compound & symmetry & system & functional & calculated bandgap [eV] \\
\hline
ReMn$_2$Ga & Fm$\bar{3}$m & - & HSE06 & 0.00 \\
TaNbAu10 & C2/m & - & PBEsol+DMFT & 0.00 \\
W$_2$IrNi & Pmm2 & -3% axial strain in the [100] direction & HSE06 & 0.00 \\
TiNb$_2$Cr & P4/mmm & with the lattice vectors of TiV$_2$Cr & WC & 0.00 \\